## β-Si3N4(0001) terminated with 6.0 NH2 and 6.0 NH groups per nm², reaction N-H* + AlMe2(OiPr) → N-AlMe2* + iPrOH (first ligand exchange), cell area 1.50 nm²
r2SCAN+rVV10 results
E_HOMO (slab, vs. vacuum, before reaction): -4.24 eV
slab ε_LUMO referenced to the vacuum level (before reaction): -0.54 eV
change in outward dipole moment per cell from the initial surface to the transition state: -0.21 e Å

## Si0.5Ge0.5(100)(2×1) with two H per dimer (one on each atom), etch step (*GeH)(*Si)2Si(OH) + H2O(g) → (*Si)2Si(OH)2 + *GeH2 (H2O breaking the Si-Ge dimer bond), initial d(Si–O) = 1.66 Å, d(Si–Si) = 2.35 and 2.36 Å, d(Si–Ge) = 2.47 Å at the reacting Si, 2.47 Å bond cleaved, 1.22 nm² supercell
r2SCAN+rVV10 results
remark: its k-points omit Γ, so the gap may be too wide; one random arrangement of the alloy
HOMO level of the slab before the etch step (E_vac = 0): -4.98 eV
position of the slab's lowest empty level prior to reaction, with the vacuum level set to zero: -3.36 eV

## amorphous Al2O3 with 7.2 OH per nm², full inhibitor layer of FC6H4NH2 (bound by FC6H4NH2 + OH* → C6H5NF* + H2O), 1.11 nm² cell, 3.6 molecules per nm²
r2SCAN+rVV10 results
remark: one patch of a glass that a learned potential made; the full layer is unfavourable at 200 °C and 100 Pa; the slab has a lower form
HOMO level of the slab relative to vacuum: -5.37 eV
conduction band minimum of the slab relative to vacuum: -2.77 eV

## Si(111), with one H on each top Si atom, etch step (*Si)3Si• + HBr(g) → (*Si)3SiBr + H(g) (the dangling bond taking Br from HBr), 1.15 nm² cell
r2SCAN+rVV10 results
remark: its k-points omit Γ, so the gap may be too wide
HOMO level of the slab before the etch step (E_vac = 0): -5.06 eV
position of the slab's lowest empty level prior to reaction, with the vacuum level set to zero: -3.96 eV
slab HOMO energy vs. vacuum after reaction, with any gas-phase product removed: -5.25 eV

## Ge(100)(2×1) with two H atoms per dimer (one on each Ge), etch step (*Ge)2(*GeH)GeH + HF(g) + H2O(g) → (*Ge)2(*GeH)GeF + H2(g) + H2O(g) (HF replacing H, with H2O as the proton's relay), cell area 1.28 nm²
r2SCAN+rVV10 results
remark: its k-points omit Γ, so the gap may be too wide
HOMO level of the slab before the etch step (E_vac = 0): -4.92 eV
position of the slab's lowest empty level prior to reaction, with the vacuum level set to zero: -3.54 eV
slab HOMO energy vs. vacuum after reaction, with any gas-phase product removed: -5.22 eV

## methylated a-SiO2 slab modeling SiOCH, bearing 2.8 Si-CH3 groups and 1.4 OH groups per nm², full inhibitor layer of tris(dimethylamino)(methyl)silane (bound by SiMe(NMe2)3 + H* → SiC5H15N2* + C2H7N), A = 1.45 nm², θ = 0.7 molecules nm⁻²
r2SCAN+rVV10 results
remark: another form might fill its gaps; one patch of a glass that a learned potential made; the slab may have a lower form
HOMO level of the slab relative to vacuum: -5.00 eV
conduction band minimum of the slab relative to vacuum: -1.22 eV

## bare GaN(10-10), etch step *NH + HBr(g) → Br (on 1 Ga) + *NH-H (HBr splitting its H-Br bond; once the site has reacted with 1 HBr), 0.99 nm² cell
r2SCAN+rVV10 results
HOMO level of the slab before the etch step (E_vac = 0): -6.33 eV
position of the slab's lowest empty level prior to reaction, with the vacuum level set to zero: -4.34 eV
change in outward dipole moment per cell from the initial surface to the transition state: 0.08 e Å

## HCl/In2O3(111) (bixbyite phase, coverage 0.6 nm⁻², clean starting surface), 1.78 nm² supercell
r2SCAN+rVV10 results
slab VBM vs. vacuum: -6.47 eV
conduction band minimum of the slab relative to vacuum: -5.05 eV

## NH2/H-terminated AlN(10-10) (one NH2 per surface Al, one H per surface N), reaction N-AlMe(OiPr)* + N → N-AlMe(OCMe2)* + NH (hydrogen abstraction by a radical; following N-H* + AlMe2(OiPr) → N-AlMe(OiPr)* + CH4; the grafted Al is bonded to one N and one NH2 of the surface), cell area 0.93 nm²
r2SCAN+rVV10 results
slab HOMO energy vs. vacuum after reaction (any gas-phase product removed): -3.45 eV
post-reaction slab LUMO (vs. vacuum, any volatile product removed): -1.26 eV
change in slab dipole per cell along the outward normal from before to after the step, once any volatile product has left: -0.08 e Å

## hydroxylated monoclinic ZrO2 (-111) surface with a bridging OH density of 4.5 nm⁻², full inhibitor layer of (dimethylamino)trimethylsilane (bound by SiMe3(NMe2) + H* → SiC3H9* + C2H7N), A = 1.33 nm², θ = 3.0 molecules nm⁻²
r2SCAN+rVV10 results
HOMO level of the slab relative to vacuum: -6.20 eV
conduction band minimum of the slab relative to vacuum: -1.92 eV

## non-crystalline HfO2 with 6.7 surface OH groups per square nanometer, full inhibitor layer of 2,2,6,6-tetramethyl-3,5-heptanedione (enol) (bound by Hthd + OH* → C11H19O2* + H2O), A = 1.19 nm², θ = 1.7 molecules nm⁻²
r2SCAN+rVV10 results
remark: one patch of a glass that a learned potential made
HOMO level of the slab relative to vacuum: -4.68 eV
conduction band minimum of the slab relative to vacuum: -2.02 eV

## O/ML-MoS2 at 0.7 O per nm², 1.40 nm² supercell
r2SCAN+rVV10 results
slab VBM vs. vacuum: -6.45 eV
conduction band minimum of the slab relative to vacuum: -4.68 eV

## O adsorbed on clean diamond C(100)-2×1 with unbuckled dimers, 7.9 atoms/nm², 1.01 nm² supercell
HSE06//r2SCAN+rVV10 results
remark: a rebuilt layer, which a real surface needn't reach; r2SCAN+rVV10 missed its lab check on level shifts; r2SCAN+rVV10's magnetism here may be an artefact
slab VBM vs. vacuum: -8.12 eV
conduction band minimum of the slab relative to vacuum: -4.68 eV

## 4H-SiC(0001) with a monolayer of H (one on each outermost Si atom), etch step (*C)2SiF2 + HF(g) + H2O(g) → (*C)SiF3 + *CH + H2O(g) (HF breaking the Si-C back bond, with H2O as the proton's relay; once the site has reacted with 1 HF), cell area 0.98 nm²
r2SCAN+rVV10 results
remark: on the hexagonally stacked one of this polytype's two terraces
HOMO level of the slab before the etch step (E_vac = 0): -6.38 eV
position of the slab's lowest empty level prior to reaction, with the vacuum level set to zero: -3.60 eV

## hydroxylated anatase TiO2(001) (4.7 nm⁻² terminal OH) with 4.7 nm⁻² adsorbed HF, 1.28 nm² supercell
r2SCAN+rVV10 results
remark: a rebuilt layer, which a real surface needn't reach
slab VBM vs. vacuum: -7.46 eV
conduction band minimum of the slab relative to vacuum: -4.76 eV

## HF-treated ZnO(10-10) (wurtzite, bare before treatment, 4.5 molecules adsorbed per nm²), 1.34 nm² supercell
HSE06//r2SCAN+rVV10 results
remark: a rebuilt layer, which a real surface needn't reach
slab VBM vs. vacuum: -7.64 eV
conduction band minimum of the slab relative to vacuum: -5.03 eV

## bare InP (110) surface, reaction Be (adatom) + In (top layer) → Be (top layer) + In (adatom) (incorporation of an adatom), cell area 1.47 nm²
r2SCAN+rVV10 results
remark: its k-points omit Γ, so the gap may be too wide
highest occupied level of the slab (with Be as an adatom, relative to vacuum): -5.25 eV
lowest unoccupied level of the slab (with Be as an adatom, relative to vacuum): -3.58 eV
highest occupied level of the slab (with Be in the top layer, and the In atom that it displaced as an adatom nearby, relative to vacuum): -5.26 eV
lowest unoccupied level of the slab (with Be in the top layer, and the In atom that it displaced as an adatom nearby, relative to vacuum): -3.59 eV

## GaF3 (amorphous), 1.39 nm² supercell
HSE06-D3(BJ)//r2SCAN+rVV10 results
remark: one site of one small amorphous model
slab VBM vs. vacuum: -10.86 eV
conduction band minimum of the slab relative to vacuum: -5.03 eV

## bare InP (110) surface, reaction H2S(g) → SH* + H* (dissociative adsorption; SH goes to the In atom and H to the P atom) at two bonded surface atoms (bare In and bare P), cell area 1.47 nm²
r2SCAN+rVV10 results
remark: its k-points omit Γ, so the gap may be too wide
E_HOMO (slab, vs. vacuum, before reaction): -5.61 eV
slab ε_LUMO referenced to the vacuum level (before reaction): -3.66 eV

## bare GaAs(110), 1.35 nm² cell
HSE06//r2SCAN+rVV10 results
slab VBM vs. vacuum: -5.33 eV
conduction band minimum of the slab relative to vacuum: -3.91 eV

## InF3(01-12), 1.17 nm² cell
r2SCAN+rVV10 results
slab VBM vs. vacuum: -9.62 eV
conduction band minimum of the slab relative to vacuum: -4.87 eV